We ran r²SCAN on Hf₂BeGe₃Se (space group #129) and found that its shear modulus is 81 GPa and its Young's modulus is 199 GPa.
We ran r²SCAN on Li₂B₅C₂N₃ (space group #20) and found that its shear modulus is 94 GPa and its Young's modulus is 226 GPa.
When Y₂RuCu (space group #225) is calculated with r²SCAN, the shear modulus is 41 GPa and the Young's modulus is 108 GPa.
We ran r²SCAN on NaSr₅Mn₆O₁₈ (space group #193) and found that its shear modulus is 74 GPa and its Young's modulus is 189 GPa.
We ran r²SCAN on WO₃ (tungsten trioxide) (space group #184) and found that its shear modulus is 46 GPa and its Young's modulus is 125 GPa.
When BaCaSi₂N₄ (space group #14) is calculated with r2SCAN+rVV10, the shear modulus is 44 GPa and the Young's modulus is 118 GPa.
When Zn₃In₃As₄Te₂ (space group #115) is calculated with r2SCAN+rVV10, the shear modulus is 21 GPa and the Young's modulus is 56 GPa.
We ran r2SCAN+rVV10 on Ti₃Cd₂B₄ (space group #164) and found that its shear modulus is 87 GPa and its Young's modulus is 220 GPa.
When NaAlSe₂ (space group #140) is calculated with r²SCAN, the shear modulus is 12 GPa and the Young's modulus is 32 GPa.
We ran r²SCAN on TaNb₂N₃ (space group #189) and found that its shear modulus is 183 GPa and its Young's modulus is 457 GPa.
We ran r²SCAN on Tl₂Rh₅O₁₀ (space group #11) and found that its shear modulus is 26 GPa and its Young's modulus is 69 GPa.
We ran r²SCAN on TlNb₁₃O₃₃ (space group #47) and found that its shear modulus is 35 GPa and its Young's modulus is 90 GPa.
When Ti3Ga2N2 (space group P-3m1) is calculated with r²SCAN, the shear modulus is 93 GPa and the Young's modulus is 234 GPa.
We ran r2SCAN+U on CuSiO₃ (copper metasilicate) (space group #10) and found that its shear modulus is 25 GPa and its Young's modulus is 63 GPa.
When GaSbO4 (space group I41md) is calculated with r2SCAN+rVV10, the shear modulus is 111 GPa and the Young's modulus is 285 GPa.
When Li₃CaLuSiN₄ (space group #11) is calculated with r²SCAN, the shear modulus is 101 GPa and the Young's modulus is 235 GPa.
When Ca₂YbCd₂As₂Se₂ (space group #166) is calculated with r²SCAN, the shear modulus is 35 GPa and the Young's modulus is 86 GPa.
We ran r²SCAN on Hf₂Si₂SbAs (space group #51) and found that its shear modulus is 91 GPa and its Young's modulus is 218 GPa.
When Ba₂Ge₃Si (space group #164) is calculated with r2SCAN+rVV10, the shear modulus is 35 GPa and the Young's modulus is 85 GPa.
When ThSe₂ (thorium diselenide) (space group #164) is calculated with r2SCAN+rVV10, the shear modulus is 13 GPa and the Young's modulus is 34 GPa.
We ran r²SCAN on Hf₃Pt₃CuInSn₂ (space group #44) and found that its shear modulus is 57 GPa and its Young's modulus is 153 GPa.
We ran r²SCAN on K₁₅CuSi₁₆O₁₆N₁₆ (space group #1) and found that its shear modulus is 50 GPa and its Young's modulus is 129 GPa.
We ran r2SCAN+rVV10 on LaYCdSe₄ (space group #74) and found that its shear modulus is 17 GPa and its Young's modulus is 46 GPa.
We ran r2SCAN+rVV10 on HgCd₄ZnTe₂Se₄ (space group #5) and found that its shear modulus is 15 GPa and its Young's modulus is 42 GPa.
We ran r2SCAN+rVV10 on KAcTe₂ (space group #166) and found that its shear modulus is 16 GPa and its Young's modulus is 41 GPa.
We ran r²SCAN on Mg3Ni20Si6 (space group Fm-3m) and found that its shear modulus is 59 GPa and its Young's modulus is 159 GPa.
When Be₂GaPN₄ (space group #31) is calculated with r²SCAN, the shear modulus is 169 GPa and the Young's modulus is 406 GPa.
When LiY(CN₂)₂ (space group #60) is calculated with r2SCAN+rVV10, the shear modulus is 14 GPa and the Young's modulus is 37 GPa.
We ran r2SCAN+U on PbMn₃(PO₄)₃ (space group #74) and found that its shear modulus is 47 GPa and its Young's modulus is 124 GPa.
When Y2MgBe2Si2O10 (space group P21/c) is calculated with r²SCAN, the shear modulus is 83 GPa and the Young's modulus is 204 GPa.
When HfZr₃C₂ (space group #164) is calculated with r²SCAN, the shear modulus is 54 GPa and the Young's modulus is 142 GPa.
We ran r²SCAN on type-I clathrate Ba₄Zn₃Si₂₀ and found that its shear modulus is 59 GPa and its Young's modulus is 141 GPa.